zinc-blende ZnS(110) with mixed molecular and dissociated H₂S, one per top Zn, one third as SH and H, surface S atom (bonded to H and Zn; accepting an H bond from O, donating an H bond to S; 0.1 Å above the adsorbate-free surface's top heavy atom) beside reacted O3 (split into HO2 (with H from the slab, on S) and HOS (with SH from the slab, on Zn)), at a coverage of 0.82/nm²
functional: HSE06 ΔSCF on r²SCAN+rVV10 geometries
remark: its lab check passed, but had no case like this; the surface is metastable, as it has a lower form; other products may be lower
BE(S 2p3/2) relative to E_vac of the surface prior to adsorption (single-line experimental calibration): 166.38 eV
S 2p3/2 binding energy shift relative to the substrate peak: 0.02 eV